Relaxed structures from a DFT study of CO adsorbed on GaAs(100)-(2×2), ending in As dimers with one H each

They can include metastable forms and reference structures, such as a clean host or a free molecule. Learned potentials proposed many of the starting structures, and made any amorphous part.

A slab (As40CGa32H8O), relaxed in r2SCAN+rVV10 with the first 36 atoms held:
82
Lattice="11.2952 0 0 0 11.2952 0 0 0 31" pbc="T T F"
H 3.93 3.989 5
H 10.189 4.482 5
H 9.578 9.637 5
H 4.541 10.13 5
As 6.582 0.918 6.049
As 1.889 1.906 6.049
As 0.935 6.565 6.049
As 7.537 7.554 6.049
As 3.645 3.647 6.444
As 10.473 4.824 6.444
As 9.293 9.295 6.444
As 4.826 10.472 6.444
Ga 2.819 0.202 7.573
Ga 5.653 2.621 7.573
Ga 0.199 2.83 7.589
Ga 2.625 5.642 7.589
Ga 8.466 5.85 7.573
Ga 0.005 8.269 7.573
Ga 5.846 8.477 7.589
Ga 8.273 11.289 7.589
As 9.883 1.412 8.899
As 7.059 4.236 8.864
As 4.236 7.059 8.899
As 1.412 9.883 8.864
As 4.236 1.412 9.125
As 9.883 7.059 9.125
As 1.412 4.236 9.158
As 7.059 9.883 9.158
Ga 0 0 10.434
Ga 5.648 0 10.434
Ga 2.824 2.824 10.434
Ga 8.471 2.824 10.434
Ga 0 5.648 10.434
Ga 5.648 5.648 10.434
Ga 2.824 8.471 10.434
Ga 8.471 8.471 10.434
As 4.288 4.193 11.84
As 9.831 4.279 11.84
As 9.935 9.84 11.838
As 4.184 9.927 11.839
As 1.453 1.363 11.852
As 7.018 1.462 11.854
As 7.1 7.01 11.854
As 1.371 7.109 11.853
Ga 8.496 0.003 13.113
Ga 11.272 2.82 13.114
Ga 2.848 5.652 13.114
Ga 5.623 8.468 13.113
Ga 5.65 2.849 13.402
Ga 8.468 5.623 13.402
Ga 0.005 8.498 13.399
Ga 2.819 11.27 13.4
As 1.412 4.236 14.44
As 7.059 9.883 14.438
As 9.887 1.407 14.481
As 4.231 7.065 14.481
As 4.235 1.411 14.869
As 7.059 4.236 14.908
As 9.885 7.062 14.866
As 1.412 9.883 14.904
Ga 11.269 0.235 16.106
Ga 8.503 2.581 16.097
Ga 2.585 2.859 16.069
Ga 0.239 5.615 16.067
Ga 5.615 5.891 16.097
Ga 2.851 8.239 16.108
Ga 8.232 8.506 16.065
Ga 5.888 11.26 16.068
As 10.479 3.649 17.218
As 3.637 4.827 17.22
As 4.839 9.291 17.224
As 9.282 10.473 17.222
As 7.542 0.912 17.626
As 0.925 1.918 17.627
As 1.895 6.557 17.628
As 6.58 7.558 17.625
H 10.162 3.996 18.655
H 3.955 4.48 18.657
H 4.538 9.64 18.663
H 9.586 10.122 18.661
C 1.433 9.966 18.876
O 1.173 9.886 19.97

A slab (As40CGa32H8O), relaxed in r2SCAN+rVV10 with the first 36 atoms held:
82
Lattice="11.2952 0 0 0 11.2952 0 0 0 31" pbc="T T F"
H 3.93 3.989 5
H 10.189 4.482 5
H 9.578 9.637 5
H 4.541 10.13 5
As 6.582 0.918 6.049
As 1.889 1.906 6.049
As 0.935 6.565 6.049
As 7.537 7.554 6.049
As 3.645 3.647 6.444
As 10.473 4.824 6.444
As 9.293 9.295 6.444
As 4.826 10.472 6.444
Ga 2.819 0.202 7.573
Ga 5.653 2.621 7.573
Ga 0.199 2.83 7.589
Ga 2.625 5.642 7.589
Ga 8.466 5.85 7.573
Ga 0.005 8.269 7.573
Ga 5.846 8.477 7.589
Ga 8.273 11.289 7.589
As 9.883 1.412 8.899
As 7.059 4.236 8.864
As 4.236 7.059 8.899
As 1.412 9.883 8.864
As 4.236 1.412 9.125
As 9.883 7.059 9.125
As 1.412 4.236 9.158
As 7.059 9.883 9.158
Ga 0 0 10.434
Ga 5.648 0 10.434
Ga 2.824 2.824 10.434
Ga 8.471 2.824 10.434
Ga 0 5.648 10.434
Ga 5.648 5.648 10.434
Ga 2.824 8.471 10.434
Ga 8.471 8.471 10.434
As 4.288 4.193 11.839
As 9.832 4.279 11.84
As 9.935 9.839 11.84
As 4.184 9.927 11.838
As 1.452 1.362 11.852
As 7.019 1.462 11.853
As 7.101 7.01 11.854
As 1.371 7.109 11.854
Ga 8.493 0.002 13.114
Ga 11.274 2.822 13.114
Ga 2.846 5.649 13.113
Ga 5.626 8.47 13.113
Ga 5.648 2.846 13.399
Ga 8.469 5.622 13.402
Ga 0.003 8.497 13.402
Ga 2.823 11.273 13.399
As 1.416 4.232 14.443
As 7.055 9.887 14.443
As 9.883 1.412 14.478
As 4.236 7.06 14.476
As 4.236 1.412 14.866
As 7.058 4.234 14.906
As 9.883 7.059 14.869
As 1.414 9.885 14.906
Ga 11.264 0.241 16.099
Ga 8.502 2.583 16.099
Ga 2.592 2.853 16.075
Ga 0.241 5.612 16.066
Ga 5.616 5.889 16.098
Ga 2.855 8.23 16.098
Ga 8.231 8.506 16.066
Ga 5.88 11.266 16.075
As 10.48 3.647 17.219
As 3.637 4.83 17.222
As 4.835 9.289 17.222
As 9.287 10.472 17.219
As 7.546 0.909 17.628
As 0.926 1.915 17.628
As 1.893 6.56 17.626
As 6.578 7.558 17.626
H 10.162 3.994 18.656
H 3.957 4.499 18.662
H 4.516 9.621 18.662
H 9.604 10.125 18.656
C 4.238 1.412 18.867
O 4.238 1.416 19.994

A slab (As40CGa32H8O), relaxed in r2SCAN+rVV10 with the first 36 atoms held:
82
Lattice="11.2952 0 0 0 11.2952 0 0 0 31" pbc="T T F"
H 3.93 3.989 5
H 10.189 4.482 5
H 9.578 9.637 5
H 4.541 10.13 5
As 6.582 0.918 6.049
As 1.889 1.906 6.049
As 0.935 6.565 6.049
As 7.537 7.554 6.049
As 3.645 3.647 6.444
As 10.473 4.824 6.444
As 9.293 9.295 6.444
As 4.826 10.472 6.444
Ga 2.819 0.202 7.573
Ga 5.653 2.621 7.573
Ga 0.199 2.83 7.589
Ga 2.625 5.642 7.589
Ga 8.466 5.85 7.573
Ga 0.005 8.269 7.573
Ga 5.846 8.477 7.589
Ga 8.273 11.289 7.589
As 9.883 1.412 8.899
As 7.059 4.236 8.864
As 4.236 7.059 8.899
As 1.412 9.883 8.864
As 4.236 1.412 9.125
As 9.883 7.059 9.125
As 1.412 4.236 9.158
As 7.059 9.883 9.158
Ga 0 0 10.434
Ga 5.648 0 10.434
Ga 2.824 2.824 10.434
Ga 8.471 2.824 10.434
Ga 0 5.648 10.434
Ga 5.648 5.648 10.434
Ga 2.824 8.471 10.434
Ga 8.471 8.471 10.434
As 4.288 4.192 11.84
As 9.831 4.279 11.838
As 9.935 9.84 11.838
As 4.184 9.927 11.84
As 1.453 1.362 11.853
As 7.018 1.462 11.854
As 7.1 7.01 11.853
As 1.371 7.109 11.853
Ga 8.493 0.001 13.113
Ga 11.273 2.822 13.113
Ga 2.845 5.649 13.114
Ga 5.626 8.47 13.114
Ga 5.65 2.849 13.402
Ga 8.471 5.625 13.4
Ga 0.001 8.494 13.399
Ga 2.821 11.27 13.402
As 1.407 4.239 14.443
As 7.064 9.88 14.443
As 9.883 1.412 14.476
As 4.236 7.059 14.478
As 4.236 1.412 14.869
As 7.061 4.237 14.906
As 9.883 7.059 14.866
As 1.41 9.882 14.906
Ga 11.264 0.241 16.098
Ga 8.503 2.582 16.098
Ga 2.583 2.859 16.066
Ga 0.232 5.618 16.075
Ga 5.617 5.888 16.099
Ga 2.855 8.231 16.099
Ga 8.239 8.501 16.075
Ga 5.888 11.26 16.066
As 10.483 3.641 17.222
As 3.639 4.825 17.219
As 4.832 9.294 17.219
As 9.284 10.477 17.222
As 7.541 0.913 17.626
As 0.93 1.911 17.626
As 1.898 6.556 17.628
As 6.573 7.563 17.628
H 10.163 3.973 18.662
H 3.957 4.477 18.656
H 4.514 9.642 18.656
H 9.604 10.146 18.663
C 9.882 7.057 18.867
O 9.877 7.043 19.994
